First-principles data

Q: What does HSE give for a (100) thin film of Sc4Ga2O (about 8 Å thick (on the ordered crystal's own axes), with Al for the outermost Sc)?
A: The calculated bandgap is 0.00 eV.